Calculated properties

amorphous HfO2 with 6.7 OH per nm², then modified (added HF: 6.7 per nm²), recoil ejection of H2O from the surface, E<sub>recoil</sub> = 1.017 eV applied to H<sub>2</sub>O as a whole along the outward surface normal, no covalent bond to the surface, H outermost, 1.19 nm² surface cell, 0 K, one trajectory | r2SCAN molecular dynamics (remark: may be off, as the trajectory didn't conserve energy well; a learned potential made the glass) | greatest force pulling the H2O back: 0.56 eV/Å | rise of the H2O at the greatest force: 0.61 Å | angle of its flight from the normal (as the H2O comes clear): 15 degrees | kinetic energy of its lateral motion (as the H2O comes clear): 0.02 eV | kinetic energy of its rotation and vibration (as the H2O comes clear): 0.01 eV | kinetic energy of the slab (as the H2O comes clear): 0.04 eV